| Compound | Symmetry | System | Theory | Remark | Result |
|---|---|---|---|---|---|
| Al3Ni2Mo | P4/mmm, no. 123 | - | PET-OMat-S (machine-learned potential) | - | energy of formation -0.46 eV per atom |
| TlPt3 | Pm-3m, no. 221 | - | DFT-PBEsol | - | transverse speed of sound in a polycrystal 1.722 km/s; elastic Debye temperature 227.5 K |
| Ba4SbBiO | I4mm, no. 107 | - | DFT (r2SCAN) | - | computed band gap 0.96 eV |
| SrCaMo2O8 | I-4 | - | DFT-PBEsol | - | mean electron mass 2.65 electron masses |
| VW2TaP4 | P-6m2, no. 187 | - | DFT-PBEsol | doubtful | resistivity from phonons at 300 K (along c) 14.78 μΩ cm |
| FeCr3Mo2 | R-3m, no. 166 | +3% strain along the [11-20] axis, no transverse cell relaxation | DFT-PBEsol | without LO-TO splitting | top optical phonon 366 cm⁻¹ |
| Zn5Ni4Ir | P4/mmm, no. 123 | - | MACE-MPA-0 (machine-learned potential) | - | volume 12.5 Å³ per atom |
| AlIn6As6Sb | R3m, no. 160 | P = 2 GPa | DFT-PBEsol | - | volume 27.3 Å³ per atom |
| BiCa2Au2Sb | P-4m2, no. 115 | - | r²SCAN-L | - | density of states within about 0.4 eV of the Fermi level 0.107 states/eV per atom; energy of mixing from AuCaBi and AuCaSb in the F-43m structure 3.066 meV/atom |
| In2Cu2Co2TiZr | P-4m2, no. 115 | -0.8% (110) biaxial strain | PET-MAD-S 1.6 (machine-learned potential) | - | energy relative to the unstrained cell 0.789 meV/atom; mean in-plane stress, positive in tension -1.079 GPa |
| VIrSi | F-43m | - | DFT (r2SCAN) | without LO-TO splitting | top optical phonon 320 cm⁻¹ |
| AlIn2BSb4 | Amm2, no. 38 | - | mBEEF | - | volume 28.8 Å³ per atom |